Calculations on monoclinic AuSbTe (No. 15) with r²SCAN yield a density of 8.70 g/cc, a decomposition energy (negative if stable) of -42 meV atom⁻¹ and an E_coh of 2.88 eV atom⁻¹.
With r2SCAN+D4, we obtain for monoclinic Li2YBiI6 (No. 11) an average volume per atom of 36 Å3/atom.
Calculations on Li3Mn2SnAs (P4mm) with r²SCAN yield a largest atom-resolved magnetic moment of 4.00 μ_B, a volume magnetization μ_0M of 0.00 T and an E(lowest non-FM order) − E(FM) of -265.1 meV per magnetic atom.
Calculations on RbLi4GaO4 (C2221) with HSE yield a calculated electronic band gap of 5.5 eV.